Computed values

Compound	Functional	Remark	Energy of the segregated solute minus that at its most stable site in bulk Mo [eV]
H diffusion along the Σ7 (321)[-111] symmetric tilt grain boundary in bcc Mo	PBEsol	the same calculation in r2SCAN missed its lab check	-0.82